{"compound": "NaScSe2", "space_group": "No. 166", "method": "r2SCAN, of the electrons alone, at long wavelengths", "birefringence": 0.465, "refractive index": 2.517}